{"formula": "Al2BeSiN4", "sg": "Pmn21, no. 31", "xc": "DFT-r2SCAN", "net magnetization [μ_B/atom]": 0.00}
{"formula": "NaV2O4", "sg": "Pmmn", "xc": "r²SCAN+U", "mass per unit volume [g/cm^3]": 3.76, "formation energy with respect to competing phases [meV atom⁻¹]": 35}
{"formula": "Au5Pt9GeB2", "sg": "P31m, no. 157", "xc": "DFT (LDA)", "bulk modulus B_0 [GPa]": 224}
{"formula": "Sn7AlGa16O39F", "sg": "Pm, no. 6", "case": "(10-1) surface plane", "xc": "DFT-r2SCAN", "γ_surf [J m-2]": 1.06}